{"formula": "intermetallic CuAl₄", "sg": "#12", "xc": "EAM (force field)", "B0 [GPa]": 143}